Calculated properties

Calculations on Ni2Cu3(001) (Immm) (film thickness 6.2 Å) with optB88-vdW (remark: doubtful) yield a N(E) within ~0.2 eV of EF of 0.972 states/eV per atom.